cryolite-type Na3ScCl6, substitutional zirconium impurity at the scandium site, 1 in 4 | r2SCANh | calculated largest energy gap near the Fermi level 4.011 eV | calculated HOMO-LUMO gap 1.382 eV | net spin magnetisation per cell 1 μ_B | largest single-site spin moment (m_max) 0.721 μ_B
aluminum nitride AlN, substitutional carbon impurity at the nitrogen site, 12.5% C | TPSS | calculated largest energy gap near the Fermi level 2.834 eV | calculated HOMO-LUMO gap 0.000 eV; vs observed: undoped AlN (2H, P63mc): band gap 6.2 eV (direct)